DFT results

reduced-density amorphous InGaZnO₄ (ρ = 5.53 g cm⁻³), O atom (bonded to 1 In and 2 Ga; 3.63 Å from the defect) at an O vacancy holding two H (charge 0; as two H on metals; the missing O was bonded to 2 In, 1 Ga and 1 Zn; nearest metals Ga at 1.7 Å, Zn at 2.1 Å, In at 2.5 Å, In at 2.8 Å and Ga at 2.9 Å) / r²SCAN (remark: not checked against measurements; a learned potential made the glass; with the core hole its sign may differ) / O 1s BE shift (initial state only) vs. mean O BE of the defect-free film: -0.23 eV / O 1s binding energy shift without final-state effects, relative to the same atom in the absence of the defect: -0.13 eV